Computed values

F-terminated α-Al2O3(0001) (15.3 F/nm²), reaction Al* + 3 F* + SiI4(g) → Al vacancy + AlF2I(g) + SiFI3(g) at a top Al atom (originally bonded to 3 O and 3 F), 1.37 nm² surface cell
functional: HSE06-D3(BJ)//r2SCAN+rVV10
remark: r2SCAN+rVV10 missed its lab check on which materials etch
overall ΔE per removed atom: 4.44 eV

bulk ZnO (P63mc), etch reaction ZnO(s) + 2 HCl(g) + THF(g) → ZnCl2(THF)(g) + H2O(g)
functional: r2SCAN+rVV10
overall ΔE per removed atom: -0.73 eV

fluorinated In2O3(111) surface of the bixbyite phase at a F coverage of 3.4 nm⁻², reaction In* + 3 F* + 3 HCl(g) → In vacancy + InCl3(g) + 3 HF(g) at a top In atom (originally bonded to 3 O and 3 F), 1.78 nm² surface cell
functional: HSE06-D3(BJ)//r2SCAN+rVV10
remark: r2SCAN+rVV10 missed its lab check on which materials etch
overall ΔE per removed atom: 4.07 eV

NiCl2(10-14), reaction Ni* + 2 Cl* + Hacac(g) → Ni vacancy + NiCl(acac)(g) + HCl(g) at a top Ni atom (originally bonded to 5 Cl), 1.44 nm² cell
functional: rev-vdW-DF2//r2SCAN+rVV10
remark: r2SCAN+rVV10 missed its lab check on which materials etch
overall ΔE per removed atom: 2.61 eV

fluorinated β-Ga2O3(010), with 11.6 F per nm², reaction Ga* + 3 F* + 3 CH4(g) → Ga vacancy + Ga(CH3)3(g) + 3 HF(g) at a top Ga atom (originally bonded to 3 F and 2 O), 1.37 nm² cell
functional: rev-vdW-DF2//r2SCAN+rVV10
remark: r2SCAN+rVV10 missed its lab check on which materials etch; the surface is metastable, as it has a lower form
overall ΔE per removed atom: 6.82 eV

glassy AlF3, reaction Al* + 3 F* + SiH4(g) → Al vacancy + AlHF2(g) + SiH3F(g) at a top Al atom (originally bonded to 5 F), 1.39 nm² surface cell
functional: rev-vdW-DF2//r2SCAN+rVV10
remark: r2SCAN+rVV10 missed its lab check on which materials etch; one site of one small amorphous model
overall ΔE per removed atom: 4.10 eV

GaF3(01-12) with a single extra GaF3 formula unit, reaction Ga* + 3 F* + Sn(acac)2(g) → GaF2(acac)(g) + SnF(acac)(g) at the added Ga atom (originally bonded to 6 F), 2.01 nm² surface cell
functional: rev-vdW-DF2//r2SCAN+rVV10
remark: r2SCAN+rVV10 missed its lab check on which materials etch
overall ΔE per removed atom: 0.98 eV

chlorine-terminated m-HfO2(-111) with a Cl surface density of 9.2 nm⁻², reaction Hf* + 4 Cl* + 2 HI(g) → Hf vacancy + HfCl2I2(g) + 2 HCl(g) at a top Hf atom (originally bonded to 4 O and 3 Cl), 1.31 nm² surface cell
functional: RPBE//r2SCAN+rVV10
remark: r2SCAN+rVV10 missed its lab check on which materials etch; includes the strain of a crowded layer; may include a rearrangement of the surface
overall ΔE per removed atom: -2.14 eV

solid MgCl2 (R-3m), etch reaction MgCl2(s) + 2 iPrOH(g) → Mg(OiPr)2(g) + 2 HCl(g)
functional: r2SCAN+rVV10
overall ΔE per removed atom: 4.45 eV

solid LaF3 (P-3c1), etch reaction LaF3(s) + 3 HNMe2(g) → La(NMe2)3(g) + 3 HF(g)
functional: ωB97M-V//r2SCAN+rVV10
remark: only r2SCAN+rVV10 has a lab check's verdict
overall ΔE per removed atom: 9.37 eV

δ-ZnCl2 cut to expose its (100) plane, reaction Zn* + 2 Cl* + NMe3(g) → Zn vacancy + ZnCl2(NMe3)(g) at a top Zn atom (originally bonded to 4 Cl), 1.82 nm² surface cell
functional: r2SCAN+rVV10
remark: not checked against measurements
overall ΔE per removed atom: 1.42 eV

HfF4(100) with a single extra HfF4 formula unit, reaction Hf* + 4 F* + 4 Sn(acac)2(g) → Hf(acac)4(g) + 4 SnF(acac)(g) at the added Hf atom (originally bonded to 6 F), 1.52 nm² surface cell
functional: HSE06-D3(BJ)//r2SCAN+rVV10
remark: r2SCAN+rVV10 missed its lab check on which materials etch
overall ΔE per removed atom: 0.83 eV

HfF4(100), reaction Hf* + 4 F* + CF3COOH(g) → Hf vacancy + HfF3(CF3COO)(g) + HF(g) at a top Hf atom (originally bonded to 6 F), 1.52 nm² cell
functional: rev-vdW-DF2//r2SCAN+rVV10
remark: r2SCAN+rVV10 missed its lab check on which materials etch
overall ΔE per removed atom: 3.00 eV

YF3(010) slab, reaction Y* + 3 F* + 3 Hhfac(g) → Y vacancy + Y(hfac)3(g) + 3 HF(g) at a top Y atom (originally bonded to 8 F), 1.66 nm² surface cell
functional: RPBE//r2SCAN+rVV10
remark: r2SCAN+rVV10 missed its lab check on which materials etch
overall ΔE per removed atom: 2.49 eV

Ni bulk crystal (Fm-3m), etch reaction Ni(s) + 2 PF3(g) → Ni(PF3)2(g)
functional: r2SCAN+rVV10
overall ΔE per removed atom: 1.09 eV

SrF2(111) slab, reaction Sr* + 2 F* + CH3OH(g) → Sr vacancy + SrF(OCH3)(g) + HF(g) at a top Sr atom (originally bonded to 7 F), 1.29 nm² surface cell
functional: HSE06-D3(BJ)//r2SCAN+rVV10
remark: r2SCAN+rVV10 missed its lab check on which materials etch
overall ΔE per removed atom: 7.33 eV

amorphous AlOF, reaction Al* + 3 F* + 2 CO(g) → Al vacancy + AlF3(CO)2(g) at a top Al atom (originally bonded to 4 F and 2 O), in a rebuilt form of the surface, 1.39 nm² cell
functional: ωB97M-V//r2SCAN+rVV10
remark: not checked against measurements; one site of one small amorphous model
overall ΔE per removed atom: 4.43 eV

bulk MnCl2 (R-3m), etch reaction MnCl2(s) + 2 Hacac(g) → Mn(acac)2(g) + 2 HCl(g)
functional: HSE06-D3(BJ)//r2SCAN+rVV10
remark: only r2SCAN+rVV10 has a lab check's verdict
overall ΔE per removed atom: 2.32 eV

clean CaO(100) slab, reaction Ca* + 2 H(Me2amd)(g) → Ca vacancy holding 2 H + Ca(Me2amd)2(g) (Me2amd = N,N'-dimethylacetamidinate) at a top Ca atom (originally bonded to 5 O), 1.37 nm² surface cell
functional: ωB97M-V//r2SCAN+rVV10
remark: r2SCAN+rVV10 missed its lab check on which materials etch
overall ΔE per removed atom: 1.37 eV

solid ZrF4 (C2/c), etch reaction ZrF4(s) + C2H6(g) → ZrF3(C2H5)(g) + HF(g)
functional: ωB97M-V//r2SCAN+rVV10
remark: only r2SCAN+rVV10 has a lab check's verdict
overall ΔE per removed atom: 5.03 eV

solid InF3 (R-3c), etch reaction InF3(s) + 3 HI(g) → InI3(g) + 3 HF(g)
functional: r2SCAN+rVV10
overall ΔE per removed atom: 0.78 eV

ZnF2(110) slab, reaction Zn* + 2 F* + PMe3(g) → Zn vacancy + ZnF2(PMe3)(g) at a top Zn atom (originally bonded to 5 F), 1.65 nm² surface cell
functional: RPBE//r2SCAN+rVV10
remark: not checked against measurements
overall ΔE per removed atom: 1.11 eV

SnF4(001) slab, reaction Sn* + 4 F* + Al(CH3)3(g) → Sn vacancy + SnF3(CH3)(g) + AlF(CH3)2(g) at a top Sn atom (originally bonded to 6 F), 1.65 nm² surface cell
functional: ωB97M-V//r2SCAN+rVV10
remark: r2SCAN+rVV10 missed its lab check on which materials etch
overall ΔE per removed atom: 2.39 eV

MgF2(110), reaction Mg* + 2 F* + SiI4(g) → Mg vacancy + MgFI(g) + SiFI3(g) at a top Mg atom (originally bonded to 5 F), 1.58 nm² cell
functional: r2SCAN+rVV10
remark: this method missed its lab check on which materials etch
overall ΔE per removed atom: 5.35 eV